Calculated properties

## non-crystalline InGaZnO4, O atom (bonded to 1 In and 3 Zn; 3.33 Å from the defect) at an O vacancy (charge 0; the missing O was bonded to 1 In and 3 Zn; nearest metals Zn at 1.6 Å, In at 1.7 Å, Zn at 1.8 Å, Zn at 2.8 Å and Zn at 3.3 Å)
r2SCAN meta-GGA results
remark: such values missed their lab check; a learned potential made the glass; includes a lasting rearrangement of the glass; the sign means little, as η is near 1
C_Q (e²qQ/h) of ¹⁷O: -2.37 MHz
electric field gradient asymmetry parameter: 0.98